Relaxed structures from a DFT study of WC (P-6m2); WC-type structure, under a constant hydrostatic pressure of 8 GPa, in shear on (0001) along [1-100]

They can include metastable forms, forms that only their symmetry keeps from distorting, and reference structures, such as a clean host or a free molecule. Many lattices were held, and may come from another functional.

The crystal (WC), relaxed in r2SCAN with the lattice free, under a hydrostatic pressure of 8 GPa:
{"group": "P-6m2", "cell": {"a": 2.892, "c": 2.821}, "sites": [["C", "1d", "1/3", "2/3", 0.5], ["W", "1a", 0, 0, 0]]}

The crystal (WC), relaxed in r2SCAN with its shear strain held at 1.4% and its other strains free, under a hydrostatic pressure of 8 GPa:
{"group": "Cm", "cell": {"a": 5.009, "b": 2.892, "c": 2.821, "beta": 90.8}, "sites": [["C", "2a", 0.3334, 0, 0.5], ["W", "2a", 0.5, 0.5, 0]]}

The crystal (WC), relaxed in r2SCAN with its shear strain held at 3.5% and its other strains free, under a hydrostatic pressure of 8 GPa:
{"group": "Cm", "cell": {"a": 5.01, "b": 2.893, "c": 2.824, "beta": 92.0}, "sites": [["C", "2a", 0.3336, 0, 0.5], ["W", "2a", 0.4998, 0.5, 0]]}

The crystal (WC), relaxed in r2SCAN with its shear strain held at 7% and its other strains free, under a hydrostatic pressure of 8 GPa:
{"group": "Cm", "cell": {"a": 5.011, "b": 2.895, "c": 2.833, "beta": 94.0}, "sites": [["C", "2a", 0.3343, 0, 0.4998], ["W", "2a", 0.499, 0.5, 0.0002]]}

The crystal (WC), relaxed in r2SCAN with its shear strain held at 10.5% and its other strains free, under a hydrostatic pressure of 8 GPa:
{"group": "Cm", "cell": {"a": 5.016, "b": 2.898, "c": 2.848, "beta": 95.97}, "sites": [["C", "2a", 0.3358, 0, 0.4986], ["W", "2a", 0.4975, 0.5, 0.0014]]}

The crystal (WC), relaxed in r2SCAN with its shear strain held at 14% and its other strains free, under a hydrostatic pressure of 8 GPa:
{"group": "Cm", "cell": {"a": 5.031, "b": 2.896, "c": 2.868, "beta": 97.91}, "sites": [["C", "2a", 0.1618, 0.5, 0.5047], ["W", "2a", 0.0049, 0, 0.9953]]}

The crystal (WC), relaxed in r2SCAN with its shear strain held at 17.5% and its other strains free, under a hydrostatic pressure of 8 GPa:
{"group": "Cm", "cell": {"a": 5.068, "b": 2.889, "c": 2.891, "beta": 99.83}, "sites": [["C", "2a", 0.3424, 0, 0.4881], ["W", "2a", 0.491, 0.5, 0.0119]]}

The crystal (WC), relaxed in r2SCAN with its shear strain held at 21% and its other strains free, under a hydrostatic pressure of 8 GPa:
{"group": "Cm", "cell": {"a": 5.122, "b": 2.88, "c": 2.915, "beta": 101.73}, "sites": [["C", "2a", 0.3458, 0, 0.4814], ["W", "2a", 0.4875, 0.5, 0.0186]]}

The crystal (WC), relaxed in r2SCAN with its shear strain held at 12.25% and its other strains free, under a hydrostatic pressure of 8 GPa:
{"group": "Cm", "cell": {"a": 5.024, "b": 2.897, "c": 2.857, "beta": 96.95}, "sites": [["C", "2a", 0.163, 0.5, 0.5032], ["W", "2a", 0.0037, 0, 0.9968]]}

The crystal (WC), relaxed in r2SCAN with its shear strain held at 15.66% and its other strains free, under a hydrostatic pressure of 8 GPa:
{"group": "Cm", "cell": {"a": 5.048, "b": 2.893, "c": 2.878, "beta": 98.83}, "sites": [["C", "2a", 0.1599, 0.5, 0.5081], ["W", "2a", 0.0068, 0, 0.9919]]}

The crystal (WC), relaxed in PBEsol with the lattice free, under a hydrostatic pressure of 8 GPa:
{"group": "P-6m2", "cell": {"a": 2.88, "c": 2.813}, "sites": [["C", "1d", "1/3", "2/3", 0.5], ["W", "1a", 0, 0, 0]]}

The crystal (WC), relaxed in PBEsol with its shear strain held at 1.4% and its other strains free, under a hydrostatic pressure of 8 GPa:
{"group": "Cm", "cell": {"a": 4.988, "b": 2.88, "c": 2.814, "beta": 90.8}, "sites": [["C", "2a", 0.3334, 0, 0.5], ["W", "2a", 0.5, 0.5, 0]]}

The crystal (WC), relaxed in PBEsol with its shear strain held at 3.5% and its other strains free, under a hydrostatic pressure of 8 GPa:
{"group": "Cm", "cell": {"a": 4.988, "b": 2.88, "c": 2.816, "beta": 92.0}, "sites": [["C", "2a", 0.3336, 0, 0.5], ["W", "2a", 0.4997, 0.5, 0]]}

The crystal (WC), relaxed in PBEsol with its shear strain held at 7% and its other strains free, under a hydrostatic pressure of 8 GPa:
{"group": "Cm", "cell": {"a": 4.989, "b": 2.883, "c": 2.826, "beta": 94.0}, "sites": [["C", "2a", 0.3344, 0, 0.4998], ["W", "2a", 0.499, 0.5, 0.0002]]}

The crystal (WC), relaxed in PBEsol with its shear strain held at 10.5% and its other strains free, under a hydrostatic pressure of 8 GPa:
{"group": "Cm", "cell": {"a": 4.991, "b": 2.887, "c": 2.841, "beta": 95.97}, "sites": [["C", "2a", 0.3358, 0, 0.499], ["W", "2a", 0.4976, 0.5, 0.001]]}

The crystal (WC), relaxed in PBEsol with its shear strain held at 14% and its other strains free, under a hydrostatic pressure of 8 GPa:
{"group": "Cm", "cell": {"a": 5.005, "b": 2.887, "c": 2.86, "beta": 97.91}, "sites": [["C", "2a", 0.1614, 0.5, 0.5047], ["W", "2a", 0.0052, 0, 0.9953]]}

The crystal (WC), relaxed in PBEsol with its shear strain held at 17.5% and its other strains free, under a hydrostatic pressure of 8 GPa:
{"group": "Cm", "cell": {"a": 5.038, "b": 2.881, "c": 2.883, "beta": 99.83}, "sites": [["C", "2a", 0.3424, 0, 0.4891], ["W", "2a", 0.491, 0.5, 0.0109]]}

The crystal (WC), relaxed in PBEsol with its shear strain held at 21% and its other strains free, under a hydrostatic pressure of 8 GPa:
{"group": "Cm", "cell": {"a": 5.084, "b": 2.874, "c": 2.906, "beta": 101.73}, "sites": [["C", "2a", 0.3462, 0, 0.4828], ["W", "2a", 0.4871, 0.5, 0.0172]]}

The crystal (WC), relaxed in PBEsol with its shear strain held at 15.75% and its other strains free, under a hydrostatic pressure of 8 GPa:
{"group": "Cm", "cell": {"a": 5.019, "b": 2.884, "c": 2.871, "beta": 98.88}, "sites": [["C", "2a", 0.1597, 0.5, 0.5076], ["W", "2a", 0.007, 0, 0.9924]]}

The crystal (WC), relaxed in RPBE with the lattice free, under a hydrostatic pressure of 8 GPa:
{"group": "P-6m2", "cell": {"a": 2.912, "c": 2.841}, "sites": [["C", "1d", "1/3", "2/3", 0.5], ["W", "1a", 0, 0, 0]]}

The crystal (WC), relaxed in RPBE with its shear strain held at 1.4% and its other strains free, under a hydrostatic pressure of 8 GPa:
{"group": "Cm", "cell": {"a": 5.043, "b": 2.912, "c": 2.842, "beta": 90.8}, "sites": [["C", "2a", 0.3334, 0, 0.5], ["W", "2a", 0.5, 0.5, 0]]}

The crystal (WC), relaxed in RPBE with its shear strain held at 3.5% and its other strains free, under a hydrostatic pressure of 8 GPa:
{"group": "Cm", "cell": {"a": 5.044, "b": 2.913, "c": 2.844, "beta": 92.0}, "sites": [["C", "2a", 0.3336, 0, 0.5], ["W", "2a", 0.4998, 0.5, 0]]}

The crystal (WC), relaxed in RPBE with its shear strain held at 7% and its other strains free, under a hydrostatic pressure of 8 GPa:
{"group": "Cm", "cell": {"a": 5.046, "b": 2.915, "c": 2.853, "beta": 94.0}, "sites": [["C", "2a", 0.3343, 0, 0.4998], ["W", "2a", 0.499, 0.5, 0.0002]]}

The crystal (WC), relaxed in RPBE with its shear strain held at 10.5% and its other strains free, under a hydrostatic pressure of 8 GPa:
{"group": "Cm", "cell": {"a": 5.051, "b": 2.919, "c": 2.869, "beta": 95.97}, "sites": [["C", "2a", 0.3359, 0, 0.4986], ["W", "2a", 0.4975, 0.5, 0.0014]]}

The crystal (WC), relaxed in RPBE with its shear strain held at 14% and its other strains free, under a hydrostatic pressure of 8 GPa:
{"group": "Cm", "cell": {"a": 5.068, "b": 2.917, "c": 2.888, "beta": 97.92}, "sites": [["C", "2a", 0.1614, 0.5, 0.5052], ["W", "2a", 0.0052, 0, 0.9948]]}

The crystal (WC), relaxed in RPBE with its shear strain held at 17.5% and its other strains free, under a hydrostatic pressure of 8 GPa:
{"group": "Cm", "cell": {"a": 5.106, "b": 2.91, "c": 2.912, "beta": 99.83}, "sites": [["C", "2a", 0.3425, 0, 0.4881], ["W", "2a", 0.4909, 0.5, 0.0119]]}

The crystal (WC), relaxed in RPBE with its shear strain held at 21% and its other strains free, under a hydrostatic pressure of 8 GPa:
{"group": "Cm", "cell": {"a": 5.16, "b": 2.902, "c": 2.934, "beta": 101.73}, "sites": [["C", "2a", 0.3461, 0, 0.4816], ["W", "2a", 0.4872, 0.5, 0.0184]]}

The crystal (WC), relaxed in RPBE with its shear strain held at 12.25% and its other strains free, under a hydrostatic pressure of 8 GPa:
{"group": "Cm", "cell": {"a": 5.059, "b": 2.918, "c": 2.878, "beta": 96.95}, "sites": [["C", "2a", 0.1629, 0.5, 0.5032], ["W", "2a", 0.0037, 0, 0.9968]]}

The crystal (WC), relaxed in RPBE with its shear strain held at 15.66% and its other strains free, under a hydrostatic pressure of 8 GPa:
{"group": "Cm", "cell": {"a": 5.084, "b": 2.914, "c": 2.899, "beta": 98.83}, "sites": [["C", "2a", 0.1597, 0.5, 0.5082], ["W", "2a", 0.0069, 0, 0.9918]]}
